| Compound | Symmetry | System | Functional | Result |
|---|---|---|---|---|
| ZrCo<sub>3</sub>B | Pm-3m, cubic | - | HSE06 hybrid DFT | mean atomic volume 11.1 Å^3/atom |
| HfV3S3Se5 | Pm | on the lattice of HfPt3S3Se5 | DFT-LDA | magnetic moment 0.27 μB per atom |